DFT results

WZ gallium arsenide
functional: HSE06+D3(BJ)
computed band gap: 1.01 eV
lab value: GaAs (phase not stated): band gap 1.42 eV (crystalline material)

B2 rhodium aluminide
functional: vdW-DF-C09
volume: 13.3 Å³/atom

Si3GeP4SeO (P1)
functional: PBEsol
mean electron mass: 0.31 m_e

Co2MnO5 (C2/c)
functional: r²SCAN
largest spin moment on one atom: 2.840 μB

pyrite-type tin dioxide
functional: PET-OMAD-S (machine-learned potential)
longitudinal speed of sound in a polycrystal: 6.710 km/s
transverse speed of sound in a polycrystal: 3.673 km/s
elastic Debye temperature: 546.3 K
lab value: SnO2 (P42/mnm): Debye temperature 570 K; SnO2 (rutile, P42/mnm): longitudinal speed of sound 7.14 km/s (polycrystal), transverse speed of sound 3.84 km/s

WMoSTe3 (Pmc21)
functional: rev-vdW-DF2
longest distance from Te to its first shell of neighbours: 2.742 Å

ordered Zn0.5Hg0.5S0.75Se0.25 (Pmm2), -1.6% [100] uniaxial strain
functional: Stillinger-Weber (force field)
energy relative to the unstrained cell: 1.457 meV/atom
uniaxial stress, positive in tension: -1.232 GPa

W2MoO9 (Cmmm), biaxial ε_∥ = -1%, (010) plane
functional: HSE06@PBE
computed band gap: 1.84 eV

Na2Ba2H3F3 (P-4m2), P = 6 GPa
functional: PBEsol
hole mass (harmonic mean over directions): 1.566 m_e

ordered Mg0.25Cd0.75Te (P3m1)
functional: LDA
volume: 33.0 Å³/atom

Fe5Co3Pt2 (P4/mmm)
functional: LDA
net moment: 1.84 μB/atom

NbZr2Mo3N6 (P3m1)
functional: r²SCAN
remark: doubtful
net moment: 0.07 μB/atom